glassy GeSe, reaction Ge-Se + HCl → Ge-Cl + H-Se of one molecule with one Ge-Se bond, at one 2.4 Å bond picked as typical, with the attacked Ge bonded to 2 Se and 2 Ge, and the leaving Se to 2 Ge at an angle of 96° to the bond | rev-vdW-DF2 on r2SCAN+rVV10 geometries (remark: the same calculation in r2SCAN+rVV10 missed its lab check on reaction energies; a learned potential made the glass; the attacked bond doesn't fully break) | reaction energy ΔE referenced to the isolated molecule and the bare glass, negative if favorable 0.83 eV
a-SiO₂ surface, OH coverage 4.1 nm⁻², etch step (*O)2SiF2 + HF(g) → (*O)SiF3 + *OH (HF breaking the Si-O back bond, with a neighbouring group of the surface as the proton's relay), at a site where one Si atom starts bonded to F at 1.58, F at 1.58, O at 1.59, O at 1.61 Å, 1.45 nm² cell | ωB97M-V//r2SCAN+rVV10 with a CCSD(T) cluster correction (remark: not checked against measurements; one patch of a glass that a learned potential made; one site of one small amorphous model; the surface is metastable, as it has a lower form) | E(product) − E(separated reactants) -0.33 eV
α-AlF₃(011̄2), 5c site, ligand transfer F* + SiCl3(CH3) → Cl* + SiFCl2(CH3), which hands Cl to a top Al atom (originally bonded to 5 F), 1.92 nm² cell | r2SCAN+rVV10 (remark: not checked against measurements; the ligand ends on another atom) | ΔE_reaction, most strongly bound state found to noninteracting products 1.39 eV
SiH₃Cl* → SiH₂Cl* + H* over Si-terminated Mo₃Si(110) in the presence of 3.0 CO per nm², 1.35 nm² cell | rev-vdW-DF2 (remark: not checked against measurements) | reaction energy relative to isolated adsorbed species, without coadsorbate interactions 0.17 eV
reaction ZrBr4* + Al* → ZrBr3* + AlBr* on Al-terminated D023-ZrAl3(110) | RPBE//rev-vdW-DF2 (remark: this method puts whole depositions too far uphill) | reaction energy relative to isolated adsorbed species, without coadsorbate interactions 0.47 eV
β-Si₃N₄(0001) slab capped with 6.0 NH₂/nm² and 6.0 NH/nm², etch step (*N)2(*NH)Zr(NH2) + HF(g) + H2O(g) → (*N)2(*NH)ZrF + H2O(g) + NH3(g) (HF replacing NH2, with H2O as the proton's relay; Zr in place of the reacting Si atom; the site also has a dative bond to *NH), 1.50 nm² cell | HSE06-D3(BJ)//r2SCAN+rVV10 (remark: not checked against measurements) | energy of reaction for infinitely separated reactants and products -1.34 eV | ΔE (separated reactants → adsorbed products) -2.30 eV | desorption energy E_des of both gas-phase products 0.96 eV
reaction Al(C2H5)(EtCp)* → Al(C2H5)* + (EtCp)* on Al-terminated Ni2Al3(10-11) | rev-vdW-DF2 (remark: this method puts whole depositions too far uphill; an adsorbate's ring lies on the surface, and has nearly left its metal) | reaction energy relative to isolated adsorbed species, without coadsorbate interactions -0.66 eV
HCl* dissociation into Cl* and H* on F-precovered, Si-terminated tetragonal WSi₂(112) (12.1 F/nm²), 1.24 nm² cell | optB88-vdW//rev-vdW-DF2 (remark: not checked against measurements; the surface itself rearranges; the layer rearranges into a higher form than its reference, and a lower one may exist; the layer has a lower arrangement that the search missed; the search may have missed a lower arrangement of the layer; may include a further rebuilding of the surface) | reaction energy relative to isolated adsorbed species, without coadsorbate interactions -1.02 eV
elementary step CH₃CH₂I* → C₂H₅* + I* on F-covered Ir(111) with 11.6 preadsorbed F atoms per nm², 1.03 nm² cell | RPBE//rev-vdW-DF2 (remark: not checked against measurements) | reaction energy relative to isolated adsorbed species, without coadsorbate interactions -0.60 eV
H-transfer step from adsorbed CHCCCHCHO to the Rh(100) surface, CHCCCHCHO* → CHCCCHCO* + H* | RPBE//rev-vdW-DF2 (remark: not checked against measurements) | reaction energy relative to isolated adsorbed species, without coadsorbate interactions -0.27 eV
the reaction CH2N(CH)CH2CH2N* → CHN(CH)CH2CH2N* + H* on Co/Si-terminated CoSi2(110) | optB88-vdW//rev-vdW-DF2 (remark: not checked against measurements) | reaction energy relative to isolated adsorbed species, without coadsorbate interactions 0.00 eV
amorphous HfAl2O5, reaction Hf-O + H2 → Hf-H + H-O of one molecule with one Hf-O bond, lowest found in a search over such bonds | r2SCAN+rVV10 (remark: this method missed its lab check on reaction energies; a learned potential made the glass; the search is unsure in glasses with a metal; the attacked bond doesn't fully break) | reaction energy ΔE referenced to the isolated molecule and the bare glass, negative if favorable 0.52 eV
Ge(110) whose top-layer Ge atoms each carry one F, etch step F(g) → F (on the site's own Ge), with the surface's Ge-Ge (the named bond) parted (the first reaction of F• near the Ge-Ge chain bond of (*Ge)(*GeF)GeF2; once the site has reacted with 1 F2), 1.36 nm² cell | rev-vdW-DF2//r2SCAN+rVV10 (remark: not checked against measurements) | E(product) − E(separated reactants) -3.41 eV
amorphous La2Si2O7, reaction La-O + HBr → La-Br + H-O of one molecule with one La-O bond, at one 2.46 Å bond picked as typical, with the attacked La bonded to 6 O, and the leaving O to 1 Si and 2 La at angles of 120° and 132° to the bond | rev-vdW-DF2 on r2SCAN+rVV10 geometries (remark: the same calculation in r2SCAN+rVV10 missed its lab check on reaction energies; a learned potential made the glass; other bonds change too; the search is unsure in glasses with a metal; the molecule falls apart with no barrier; includes a lasting rearrangement of the glass) | reaction energy ΔE referenced to the isolated molecule and the bare glass, negative if favorable 0.23 eV
reaction Hf(CH3)2Cp2* → Hf(CH3)2(Cp)* + (Cp)* on Hf/N-terminated HfN(100) | rev-vdW-DF2 (remark: this method puts whole depositions too far uphill; an adsorbed state has a lower form, perhaps behind a barrier) | reaction energy relative to isolated adsorbed species, without coadsorbate interactions -1.74 eV
the reaction CH3CH2OH* → CH3CHOH* + H* on Mo(110) precovered with 2.7 CH2CHCH2 per nm², 1.12 nm² cell | RPBE//rev-vdW-DF2 (remark: not checked against measurements) | reaction energy relative to isolated adsorbed species, without coadsorbate interactions -0.02 eV
Zn–F bond cleavage in adsorbed ZnF on Pt(111), leaving Zn* and F* | RPBE//rev-vdW-DF2 (remark: this method puts whole depositions too far uphill) | reaction energy relative to isolated adsorbed species, without coadsorbate interactions 1.40 eV
reaction ScCp3* → ScCp2* + (Cp)* on Sc/Si-terminated ScSi(010) (axes c < a < b) | r2SCAN+rVV10//rev-vdW-DF2 (remark: this method puts whole depositions too far uphill; an adsorbate's ring lies on the surface, and has nearly left its metal) | reaction energy relative to isolated adsorbed species, without coadsorbate interactions -1.13 eV
(1̄11) surface of monoclinic ZrO₂, hydroxylated with 4.5 bridging OH per nm², reaction O-H* + Ti(OiPr)4 → O-Ti(OiPr)3* + iPrOH (first ligand exchange), 1.33 nm² cell | RPBE//r2SCAN+rVV10 (remark: not checked against measurements) | energy of reaction ΔE_r (reactants and products both separated) -0.52 eV | ΔE from infinitely separated reactants to infinitely separated products for the best of the sites tested -0.62 eV | energy of the adsorbed products relative to the separated reactants, prior to desorption 0.77 eV | desorption energy of the gas-phase product -1.28 eV
amorphous La2Hf2O7, reaction La-O + HCl → La-Cl + H-O of one molecule with one La-O bond, at one 2.41 Å bond picked for a low transition state and for a low product, with the attacked La bonded to 6 O, and the leaving O to 1 Hf and 2 La at angles of 86° and 117° to the bond | r2SCAN+rVV10 (remark: this method missed its lab check on reaction energies; a learned potential made the glass; other bonds change too; the search is unsure in glasses with a metal; the molecule falls apart with no barrier; the attacked bond doesn't fully break; the energy may include a settling of the glass) | reaction energy ΔE referenced to the isolated molecule and the bare glass, negative if favorable -2.39 eV
otherwise H-covered diamond(001)-2×1, reaction SiH2(g) → SiH2* (addition to dangling bonds; one Si atom bonds to the bare site) at a bare C atom, a neighbouring C bears H, 1.01 nm² cell | rev-vdW-DF2//r2SCAN+rVV10 (remark: not checked against measurements; a structure isn't fully relaxed) | energy of the product relative to the separated reactants -2.89 eV
reaction Ti(N(CH3)2)2Cl2* + H* → Ti(N(CH3)2)Cl2* + HN(CH3)2* on Si-terminated C49-TiSi2(021) (axes a < c < b) | rev-vdW-DF2 (remark: this method puts whole depositions too far uphill) | reaction energy relative to isolated adsorbed species, without coadsorbate interactions 0.16 eV
the reaction Al(CH3CH(CH2)CH3)2(acac)* → Al(CH3CH(CH2)CH3)(acac)* + CH3CH(CH2)CH3* on Al/Ru-terminated RuAl(110), acac: acetylacetonate | RPBE//rev-vdW-DF2 (remark: this method puts whole depositions too far uphill) | reaction energy relative to isolated adsorbed species, without coadsorbate interactions -0.51 eV
surface reaction SiBr₂Cl₂_ads → SiBrCl₂_ads + Br_ads on tetragonal MoSi₂(110) terminated by both Mo and Si atoms | r2SCAN+rVV10//rev-vdW-DF2 (remark: not checked against measurements) | reaction energy relative to isolated adsorbed species, without coadsorbate interactions -0.53 eV
the reaction AlCl3* + NiCl2* → AlCl4* + NiCl* on Al-terminated NiAl(100) | optB88-vdW//rev-vdW-DF2 (remark: this method puts whole depositions too far uphill) | reaction energy relative to isolated adsorbed species, without coadsorbate interactions 0.25 eV
SiCl₄* dissociation to SiCl₃* + Cl* on the Ru/Si termination of CsCl-type RuSi(110), Si-precovered at 14.4 nm⁻², 0.97 nm² cell | RPBE//rev-vdW-DF2 (remark: not checked against measurements; the surface itself rearranges) | reaction energy relative to isolated adsorbed species, without coadsorbate interactions -0.61 eV
the reaction SiFI* → SiI* + F* on Si-terminated HfSi(210) (axes b < c < a) | optB88-vdW//rev-vdW-DF2 (remark: not checked against measurements) | reaction energy relative to isolated adsorbed species, without coadsorbate interactions -0.35 eV
slab of Si(110) whose top-layer atoms are each capped with one F, etch step (*Si)(*SiF)2SiF + F2(g) → (*SiF)2SiF2 + *SiF (F2 breaking the Si-Si back bond), 1.25 nm² cell | RPBE//r2SCAN+rVV10 (remark: not checked against measurements) | E(product) − E(separated reactants) -6.44 eV
Si₄₄O₆₆ model of amorphous SiOₓ with x = 1.5, reaction Si-O + HCl → Si-Cl + H-O of one molecule with one Si-O bond, at one 1.66 Å bond picked for a low transition state, with the attacked Si bonded to 3 O and 1 Si, and the leaving O to 2 Si at an angle of 121° to the bond | r2SCAN on r2SCAN+rVV10 geometries (remark: the same calculation in r2SCAN+rVV10 missed its lab check on reaction energies; the glass is a bond-switching model) | reaction energy ΔE referenced to the isolated molecule and the bare glass, negative if favorable 0.52 eV
glassy Zr₂Al₂O₇, reaction Al-O + H2 → Al-H + H-O of one molecule with one Al-O bond, at one 1.83 Å bond picked as typical, with the attacked Al bonded to 5 O, and the leaving O to 2 Al and 1 Zr at angles of 105° and 152° to the bond | PBE0-D3(BJ) on r2SCAN+rVV10 geometries (remark: the same calculation in r2SCAN+rVV10 missed its lab check on reaction energies; a learned potential made the glass; other bonds change too; the search is unsure in glasses with a metal) | reaction energy ΔE referenced to the isolated molecule and the bare glass, negative if favorable 1.37 eV
surface reaction N₂H₄(ads) → 2 NH₂(ads) on Ru(101̄5) with 1.8 preadsorbed Cp ligands per nm², 1.69 nm² cell | rev-vdW-DF2 (remark: not checked against measurements) | reaction energy relative to isolated adsorbed species, without coadsorbate interactions -2.37 eV
reaction Ta((CH3)3CN)(N(CH3)2)* → Ta(N(CH3)2)* + (CH3)3CN* on Al-terminated Al3Ta(110) precovered with 17.2 Al per nm², 1.4 nm² cell | rev-vdW-DF2 (remark: this method puts whole depositions too far uphill; the surface itself rearranges; an adsorbed state may be short-lived) | reaction energy relative to isolated adsorbed species, without coadsorbate interactions -0.22 eV